DFT results

| formula | symmetry | method | mean atomic volume [Å³/atom] |
|---|---|---|---|
| CuHf | Pm-3m | LDA | 15.8 |